First-principles data

K2YInCl6 (potassium yttrium indium chloride) in R3, #146 was studied in r²SCAN+rVV10 shifted to the HSE06 gap, where its n_o(589 nm) equals 1.78 and its c-axis refractive index at 589 nm equals 1.77.
Within r²SCAN+U shifted to the HSE06 gap, Li2CrSnF6 (lithium chromium tin fluoride) in P1, #1 is found to have an index of refraction at 29° to the b-axis for a wavelength of 589 nm of 1.61, a principal refractive index at 589 nm (axis inclined 40° to c) of 1.64 and a refractive index for 589 nm light polarised at an angle of 40° to the a-axis of 1.65.
Within r²SCAN shifted to the HSE06 gap, MgHfWO6 (magnesium hafnium tungsten oxide) in P4_2nm, #102 is found to have a n_o(589 nm) of 2.20 and a c-axis refractive index at 589 nm of 2.28.
Within r²SCAN shifted to the HSE06 gap, ZnBaOS in P3m1, #156 is found to have a n_o(589 nm) of 2.26 and a c-axis refractive index at 589 nm of 2.05.
Within r²SCAN shifted to the HSE06 gap + SOC, LaIBrF in R3m, #160 is found to have a n_o(589 nm) of 2.04 and a c-axis refractive index at 589 nm of 2.06.
Within r²SCAN+rVV10 shifted to the HSE06 gap, C6H6O7 in P212121 is found to have a refractive index n_a at 589 nm of 1.71, a n_b(589 nm) of 1.56 and a c-axis refractive index at 589 nm of 1.56.
Cs3Au3As2 (cesium gold arsenide) in R-3m, #166 was studied in r²SCAN+rVV10 shifted to the HSE06 gap, where its n_o(589 nm) equals 3.35 and its c-axis refractive index at 589 nm equals 3.14.
K2NaMnCl6 (potassium sodium manganese chloride) in I4/m, #87 was studied in r²SCAN+U+rVV10 shifted to the HSE06 gap, where its n_o(589 nm) equals 1.90 and its c-axis refractive index at 589 nm equals 1.12.
TlAgMnBr4 (thallium silver manganese bromide) in P2_1/m, #11 was studied in r²SCAN+U+rVV10 shifted to the HSE06 gap, where its n_b(589 nm) equals 2.07, its refractive index for 589 nm light polarised at an angle of 25° to the a-axis equals 2.09 and its principal refractive index at 589 nm (axis inclined 10° to c) equals 2.18.
Sr3Mo2N6 (strontium molybdenum nitride) in Imm2, #44 was studied in r²SCAN shifted to the HSE06 gap, where its refractive index n_a at 589 nm equals 3.08, its n_b(589 nm) equals 2.75 and its c-axis refractive index at 589 nm equals 2.74.
K2Li3GaO4 in P21/c was studied in r²SCAN shifted to the HSE06 gap, where its principal refractive index at 589 nm (axis inclined 31° to c) equals 1.68, its refractive index for 589 nm light polarised at an angle of 52° to the a-axis equals 1.69 and its n_b(589 nm) equals 1.69.
C7H8N2O2 in P-1, #2 was studied in r²SCAN+rVV10 shifted to the HSE06 gap, where its refractive index for 589 nm light polarised at an angle of 42° to the a-axis equals 1.49, its principal refractive index at 589 nm (axis inclined 8° to c) equals 1.77 and its index of refraction at 27° to the b-axis for a wavelength of 589 nm equals 2.44.